DFT (r2SCAN) predicts that SnGaCuSe4 in I-4 has an electronic permittivity of 9.01, a lowest optical vibration at Γ of 68 cm⁻¹, a highest vibration at Γ, with the longitudinal shift of 254 cm⁻¹ and a polar coupling factor 1/ε∞ − 1/ε0 of 0.0249.

hybrid DFT (HSE06) gives ZnAg2GeTeS3 in Cm a calculated least direct gap of 1.10 eV.

DFT (r2SCAN) gives a (010)-oriented surface of Ga2GeO5 in P-1 an ionization potential of 7.71 eV.

DFT (r2SCAN) predicts that the (01-12) surface of ZrTa2C3 in P-3m1 has a surface energy of 1.73 J/m².